PBEsol run on MnFe2Ni (space group C2/m), +1% biaxial strain in the (001) plane (remark: doubtful) finished: net moment = 0.5 μB per atom
PBE run on rhombohedral FeZnTe2 (space group R3m) (remark: not the ground state) finished: net moment = 0.8 μB per atom
PBEsol run on Co3Pd2Ni3 (space group Pm), +2% biaxial strain in the (001) plane finished: net moment = 1.0 μB per atom
PBE+U run on cubic EuPdSi (space group P2_13) finished: net moment = 0.0 μB per atom
LDA run on Mn2GaAlGe2 (space group P4mm), -1.6% biaxial strain in the (110) plane finished: net moment = 0.5 μB per atom
revTPSS run on full-Heusler Co2FeAl, +1.5% uniaxial strain along [001] finished: net moment = 1.2 μB per atom [experimental value: unstrained Co2FeAl (Fm-3m): saturation moment per atom = 1.38 μB (at 4.2 or 5 K)]
PBEsol run on hexagonal Fe2SeTe (space group P-6m2), -1.5% uniaxial strain along [1-100] finished: net moment = 0.8 μB per atom
PBEsol run on CaLaNi2C6 (space group Fm-3m), on the lattice of CaLaNi2O6 finished: net moment = 0.0 μB per atom
BLYP run on Cr2MoN3 (space group P-62c) finished: net moment = 0.2 μB per atom
PBEsol run on tetragonal MgV2O4 (space group I4_1/amd), -0.5% biaxial strain in the (001) plane finished: net moment = 0.0 μB per atom
PBEsol run on tetragonal Pb2RuNbO6 (space group I4/m) finished: net moment = 0.1 μB per atom
PW91 run on VSnSe4, sheet, -0.75% biaxial strain in its plane finished: net moment = 0.2 μB per atom